Calculated properties

Task: estimate the r2SCAN meta-GGA result for tetragonal Au₅GaSb in #123.
Answer: ε1 at 633 nm -19 and imaginary part of the dielectric function at 633 nm 15

Task: estimate the r2SCAN meta-GGA result for Ta2Nb5Al in I4/mmm.
Answer: Al quadrupolar coupling constant CQ (absolute value) 0.890 MHz and max. NQR freq. (Al) 0.267 MHz